{"formula": "O vacancy decorated with NH near the interface of amorphous HfO2 on amorphous SiO2", "case": "1.2 Å deep in a-HfO2, measured from interface 1", "xc": "TASK", "remark": "one site in one model; a metastable level in HSE06; the passivant doesn't stay bonded at the defect; includes a wider rearrangement of the stack; the same calculation in HSE06 missed its lab check", "transition level above valence band of amorphous HfO2 (+3/+2) [eV]": 1.60}
{"formula": "V_O–2H complex near the interface of a-HfO2 on a-Al2O3", "case": "0.1 Å deep in a-Al2O3, measured from interface 1", "xc": "TASK", "remark": "one site in one model; a metastable level in HSE06; the passivant doesn't stay bonded at the defect; includes a wider rearrangement of the stack; the same calculation in HSE06 missed its lab check", "transition level above valence band of amorphous HfO2 (+4/+3) [eV]": 4.94, "transition level above valence band of amorphous HfO2 (+3/+2) [eV]": 0.05}